Computed values

HSE06 run on PtPdZn4 [C2/m], (100) face, thickness t = 12.2 Å finished: theoretical bandgap energy = 0.00 eV